Computed values

Within DFT-HSE06, an iron interstitial (Fe(i)) in tetragonal ordered AlSb0.5As0.5 in P-4m2 (chemically ordered alloy) (remark: this charge state isn't settled) is found to have a dNN(Fe–Al) at q = +1 of 2.66 angstrom.